Simulation summary

formula & space group & method & E(VB) − E(VB−1) in the spin channel of the valence-band maximum [eV] \\
\hline
CoCr2Se4 & C2/m & r²SCAN & 0.00 \\